Calculated properties

Compound; Case; Functional; Remark; Zr 3d5/2 XPS peak position on a binding-energy scale zeroed at the adsorbate-free surface's vacuum level and calibrated with one measured line [eV]
surface-hydroxylated m-ZrO2(-111) (4.5 OH_br/nm²); "Zr atom (in C6H18N3Zr; bonded to 3 N, and to 2 O of the surface) of the adsorbed product of the step O-H* + Zr(NMe2)4 → O-Zr(NMe2)3* + HNMe2, adsorbate coverage of 0.75 per nm²"; r²SCAN ΔSCF on r²SCAN+rVV10 geometries; "its lab check passed, but had no case like this; its calibration, in a metal, may not carry over; the product may have lower forms; less sure for a transition metal in a compound"; 185.26